Calculated properties

| crystal | system | method | remark | surface energy per unit area [J m⁻²] | measured |
|---|---|---|---|---|---|
| stishovite (silica) | (001) face, 5.4 Å thick layer | RPBE | doubtful: it includes the strain energy of another functional's geometry | 0.61 | SiO2 (amorphous): mean surface energy = 0.259 J/m² (296 K, surface in air, HF solution calorimetry) |